DFT results

ZrO2 in Pca2_1, #29, Se substituting for O (Se_O), on the 4a site with 3 Zr + 1 O neighbours at a mean 2.23 Å by r2SCAN with HSE06 band edges (remark: a further charge may be stable) → highest stable charge state 4 e, minimum stable charge q_min 0.00 e
amorphous Si3N4 with 4.3 NH2 and 4.3 NH per 100 Å² of surface, reaction N-H* + Ru(tmm)(CO)3 → N-Ru(CO)3(tmm·H)* (Ru(tmm)(CO)3 = tricarbonyl(trimethylenemethane)ruthenium) at a full inhibitor layer of butanoic acid (bound by nPrCOOH + NH2* → C4H7O2* + NH3; 4.3 per nm²), 1.16 nm² cell, gas at 10 Pa by transition-state theory on r2SCAN+rVV10 (remark: not checked against measurements; from a constrained structure, not a true saddle; its edge-sharing tetrahedra may be unusually reactive; one patch of a glass that a learned potential made; the slab has a lower form; the true top may be higher; with estimated vibrations) → log₁₀ of the Arrhenius prefactor for the surface reaction starting from the adsorbed state, in s⁻¹, at 250 °C 13.2, log k (base 10, k in s⁻¹) for the surface reaction from the adsorbed state at 250 °C -10.1
fragmentation of an isolated Si(SiCl3)Cl2 molecule into SiCl2⁻ and SiCl3 upon electron attachment by B2GP-PLYP-D3(BJ)//ωB97X-D3(BJ) (remark: not checked against measurements) → thermochemical threshold at 0 K 0.44 eV
polar o-phase (Pca21) HfO2 (111) film with 5 layers of metal ions and vacuum on both sides, polar axis c, with 4 H2O taken up on each face per 45 Å² cell by one-shot HSE06 on r2SCAN+rVV10 orbitals and geometries (remark: not checked against measurements; some molecules are loosely bound and turn easily; sensitive to the arrangement of H; the k-mesh can miss a band edge) → ionization potential of the positively poled surface 5.07 eV, IP on the negative side of the polarization 6.83 eV, χ (P⁺ surface) 0.86 eV, electron affinity (negative polarization face) 2.62 eV, calculated bandgap (counting any surface states) 4.21 eV
wurtzite-structure Al0.67Sc0.33N with 16.7% of its cation sites occupied by Y, (0001) film at +1% biaxial strain, one quasi-random Al24Sc16Y8N48 cell, single domain by r2SCAN+rVV10 → e33 (clamped-ion) -0.38 C m⁻², e33 (internal-strain contribution) 3.63 C m⁻², clamped-ion elastic stiffness C33 318 GPa
4H-SiC, Br substituting for C (Br_C), 4H polytype, hexagonal (h) C site, charge +3, no free-carrier scattering, averaged over directions by PBEsol (partly with r2SCAN force constants) + T-matrix and Boltzmann transport (remark: the same calculation in r2SCAN missed its lab check on dopants that give free carriers; the defect's scattering is probably a little low; from a small supercell, whose images affect the defect strongly) → k_L (300 K, defect conc. 1e17 cm⁻³) 421 W/(m·K), lattice thermal conductivity (LTC) with 1 × 10^18 defects/cm^3 at T = 300 K 392 W/(m·K), lattice thermal conductivity at 300 K for a defect concentration of 1 × 10¹⁹ cm⁻³ 297 W/(m·K), κ_ph (T = 300 K, N_def = 1 × 10²⁰ cm⁻³) 155 W/(m·K)
MgO in Fm-3m, vacancy of Mg next to a vacancy of O, in its lowest form at each charge by HSE06 (remark: the supercell may bias an open shell's anisotropy; not checked against measurements) → (dE_f/dε_∥)_min over orientations, (001) biaxial strain, tension positive, q = -1, E_F = E_VBM -82 meV/%, max. slope of formation energy vs. (001) biaxial tensile strain across orientational variants of the defect, q = -1, E_F = VBM -32 meV/%, rate of change of the formation energy with uniaxial-stress tensile strain along [110], q = -1, Fermi energy at the valence band edge, lowest value over orientations -39 meV/%, upper limit over orientations of the formation energy vs. tensile strain slope, uniaxial stress along [110], charge -1, Fermi energy at the valence band edge -15 meV/%
dissociative (e,2e) reaction of gas-phase HCOCl leading to neutral HCO and the Cl⁺ ion by ωB97M-V//ωB97X-D3(BJ) (remark: not checked against measurements) → thermochemical threshold at 0 K 16.53 eV
amorphous Ga-Zn oxide (Ga:Zn = 2:1), Ga atom (bonded to 4 O; 2.36 Å from the defect) at interstitial H (charge +1; as a hydroxyl; nearest metals Zn at 2.3 Å, Ga at 2.4 Å, Zn at 2.6 Å, Zn at 2.8 Å and Ga at 3.1 Å) by LAK on r2SCAN geometries (remark: such values missed their lab check; a learned potential made the glass) → C_Q(⁷¹Ga) 17.0 MHz
single Ti adatom on the Ru(0001) surface, unreacted with the surface by PBEsol (remark: the same calculation in r2SCAN+rVV10 missed its lab check) → binding energy relative to the free atom (positive = bound) 6.74 eV
H2* → 2 H* on N(CH3)2-precovered Mo(110) (4.5 N(CH3)2/nm²), 1.12 nm² cell by harmonic transition-state theory on r2SCAN+rVV10//rev-vdW-DF2 (remark: the same calculation in rev-vdW-DF2 missed its lab check on clean surfaces' barriers; the layer rearranges into a higher form than its reference, and a lower one may exist; no saddle, as the path falls straight to the products) → log10 of the reverse rate constant in s⁻¹ at 300 °C, per site at unit coverages 1.1, log10 of the reactive sticking probability at 300 °C, assuming no blocking by the layer -0.2
indium zinc oxide (amorphous, 1 In per 3 Zn), Zn atom (bonded to 4 O; to 5 O without the defect; 2.43 Å from the defect) at an O vacancy holding one H (charge +1; as H on metal; the missing O was bonded to 1 In and 3 Zn; nearest metals Zn at 2.0 Å, Zn at 2.0 Å, In at 2.4 Å, Zn at 2.4 Å and Zn at 3.2 Å) by HSE06 on r2SCAN geometries (remark: such values missed their lab check; a learned potential made the glass; the sign means little, as η is near 1) → ⁶⁷Zn C_Q -25.8 MHz
Ni2Ga3 in P-3m1, #164 by r2SCAN (remark: not checked against measurements) → contribution of open sheets to the total Fermi surface area 75 %, closed hole pocket share of the Fermi surface area 19 %, S_e,closed/S_FS (area ratio, closed electron pockets to total Fermi surface) 6 %
*CH2C(CH2)OH → *CH2C(CH2)O + *H over Ir(111) by harmonic transition-state theory on rev-vdW-DF2 (remark: this method missed its lab check on barriers) → log10(k_f/s⁻¹) at 200 °C 9.7, log10(k_f/s⁻¹) at 300 °C 10.1, log10(k_f/s⁻¹) at 400 °C 10.5, log10 of the reverse rate constant in s⁻¹ at 300 °C, per site at unit coverages 6.1
an isolated pair of neutral Be and Ba atoms, lowest electronic state found, spin-unrestricted by scalar-relativistic r2SCAN → number of spin-up minus spin-down electrons with the atoms 0.125 Å apart 2, number of spin-up minus spin-down electrons with the atoms 0.15 Å apart 2, number of spin-up minus spin-down electrons with the atoms 0.2 Å apart 0.00, number of spin-up minus spin-down electrons with the atoms 0.25 Å apart 0.00, number of spin-up minus spin-down electrons with the atoms 0.3 Å apart 2, number of spin-up minus spin-down electrons with the atoms 0.35 Å apart 2
elementary step CHCCC* + * → CHC* + C2* on Al-terminated Al3Ta(110) by optB88-vdW//rev-vdW-DF2 (remark: the same calculation in rev-vdW-DF2 missed its lab check) → activation energy from the adsorbed reactant 1.70 eV
amorphous In-Ga-Zn oxide (In:Ga:Zn = 2:1:2), Ga atom (bonded to 4 O; 3.87 Å from the defect) at an O vacancy (charge 0; the missing O was bonded to 1 In, 1 Ga and 1 Zn; nearest metals Ga at 1.5 Å, Zn at 1.6 Å, In at 2.2 Å, Zn at 3.3 Å and Zn at 3.4 Å) by r2SCAN (remark: such values missed their lab check; a learned potential made the glass) → C_Q(⁷¹Ga) -19.2 MHz, electric-field-gradient (EFG) asymmetry η 0.29
gas-phase electron-impact dissociative ionization e + SnCl3(NC4H8) → SnCl3⁺ + NC4H8 + 2e, ligand: pyrrolidino by B2GP-PLYP-D3(BJ)//ωB97X-D3(BJ) (remark: not checked against measurements) → thermochemical threshold at 0 K 11.23 eV
a-In–Ga–Zn–O with cation ratio In:Ga:Zn = 1:3:2, O atom (bonded to 1 In, 1 Ga and 2 Zn at 1.86 to 2.32 Å), defect-free, quenched sample 5 by r2SCAN with semicore states (remark: such values missed their lab check; a learned potential made the glass) → ¹⁷O NMR quadrupolar coupling parameter C_Q -2.90 MHz
α-Al2O3, H-Ca pair (H_i–Ca_Al), charge +1, C1 symmetry, local vibrational mode: the highest of 3, mainly a stretch of O-H by r2SCAN (remark: rough, as the stretch pulls hard on its neighbours) → vibrational frequency in the harmonic approximation 3157 1/cm, harmonic vibrational frequency of the deuterated defect (H → D) 2303 1/cm, harmonic LVM frequency with one ¹⁶O located 0.99 Å from the defect H replaced by ¹⁸O 3146 1/cm
non-crystalline SiO2 carrying 4.1 OH per nm² of surface, Ga atom (in C2H5Ga; bonded to C, and to 2 O of the surface) of the adsorbed product of the step O-H* + O-GaEt2* → (O)2GaEt* + C2H6 (earlier: GaEt3 binds at O-H and loses Et as C2H6), coverage 0.69 per nm² by r2SCAN ΔSCF on r2SCAN+rVV10 geometries (remark: not checked against measurements; one small patch, and a learned potential made the glass; the surface is metastable, as it has a lower form; the product may have lower forms) → core-level Ga 2p3/2 binding-energy shift (relative to Ga bonded to 3 C in gaseous GaEt3) 1.55 eV, initial-state part of the Ga 2p3/2 shift (relative to Ga bonded to 3 C in gaseous GaEt3) 1.61 eV, final-state (screening) part of the Ga 2p3/2 shift (relative to Ga bonded to 3 C in gaseous GaEt3) -0.06 eV
HF at the OH-terminated Si(111) surface, one OH per topmost Si, coverage 0.87 per nm², intact by RPBE-D3//r2SCAN+rVV10 (remark: not checked against measurements; an idealized termination) → ΔE_ads (negative means binding) -0.64 eV
the gas-phase dissociation Mo(NH2)⁺ → Mo + NH2⁺ by ωB97M-V//ωB97X-D3(BJ) (remark: not checked against measurements) → energy change on dissociation at 0 K 7.12 eV
dissociative (e,2e) reaction of gas-phase CBrI leading to neutral CI and the Br⁺ ion by r2SCAN-D4//ωB97X-D3(BJ) → thermochemical threshold at 0 K 14.61 eV
TiN in Fm-3m, #225, (7 -1 1) face, unreconstructed, vicinal to (100), lowest-energy edge termination in PBEsol at midway chemical potentials, whose least coordinated atom is N with 3 neighbours, with 0.5 more N atoms per period than the crystal and its terraces would have by PBEsol (remark: not checked against measurements) → E_vac − E_F 3.71 eV
CH3CHCH2 adspecies on the Si termination of C54 TiSi2(111) by r2SCAN+rVV10//rev-vdW-DF2 (remark: the same calculation in rev-vdW-DF2 missed its lab check on binding energies) → ΔG_ads (harmonic approximation, 200 °C, 10 Pa) 0.51 eV, ΔG_ads (harmonic approximation, 300 °C, 10 Pa) 0.79 eV, ΔG_ads (harmonic approximation, 400 °C, 10 Pa) 1.07 eV
solution-phase reaction Cl2 + SiH(SiH3)3 → SiH3Cl + SiHCl(SiH3)2 (solvent: water), undissociated molecules at 1 mol/L in pure water, no explicit solvent by PBE0-D3(BJ)/SMD//B3LYP-D4 (remark: checked against only a few measurements) → ΔG of reaction (25 °C) -331.0 kJ/mol
NiSi in Pnma, free-standing 3.06 nm thick (001) film, 44 atomic layers, both faces Si-terminated and cut 0.59 Å above the next Ni layer, 300 K, current along [010], by projection on atomic spheres by r2SCAN (remark: a slightly lower magnetic state may exist) → ballistic conductance projected onto layer 19 from the top (Ni), normalised to the total 3.3 %, ballistic conductance projected onto layer 20 from the top (Si), normalised to the total 0.9 %, ballistic conductance projected onto layer 21 from the top (Si), normalised to the total 0.9 %, ballistic conductance projected onto layer 22 from the top (Ni), normalised to the total 3.4 %
gaseous Hf(MeCp)2⁻, quartet, anion of: bis(methylcyclopentadienyl)hafnium by ωB97X-D3(BJ) (remark: more diffuse functions might bind the anion more) → Hirshfeld charge on Hf 0.03 e, Hirshfeld charge on each methylcyclopentadienyl ligand -0.52 e, Hirshfeld spin density on Hf 1.92, Hirshfeld spin population on each methylcyclopentadienyl ligand 0.54
a-In–Ga–Zn–O with cation ratio In:Ga:Zn = 2:1:1, O atom (bonded to 4 In; 3.34 Å from the defect) at interstitial H (charge -1; as a hydroxyl; nearest metals Zn at 2.5 Å, Zn at 2.6 Å, In at 2.6 Å, In at 2.8 Å and Ga at 2.8 Å) by HSE06 on r2SCAN geometries (remark: such values missed their lab check; a learned potential made the glass; metals trap two of the electrons, and in HSE06 such forms are almost never as stable as charge +1; includes a lasting rearrangement of the glass; the sign means little, as η is near 1) → ¹⁷O NMR quadrupolar coupling parameter C_Q 3.18 MHz
isolated Ru atom on Cu(100) precovered with 1/4 monolayer of Cl by r2SCAN+rVV10 (remark: this method missed its lab check on metal adatoms; the added element's arrangement is assumed) → energy of adsorption from the free atom (negative for stable adsorption) -4.118 eV
oxygen vacancy (V_O) close to the interface between amorphous Al2O3 and amorphous InGaZn4O7, 3.7 Å into the amorphous InGaZn4O7 from interface 1, at a site bonded to 1 In + 3 Zn by HSE06 (remark: one site in one model; a metastable level; the glass itself may hold the carrier; this method missed its lab check) → (+1/0) charge transition level above the a-InGaZn4O7 VBM 1.61 eV, (+1/0) charge transition level below the CBM of amorphous InGaZn4O7 0.86 eV, (+1/0) charge transition level above the a-Al2O3 VBM 1.36 eV, (+1/0) charge transition level below the CBM of amorphous Al2O3 4.08 eV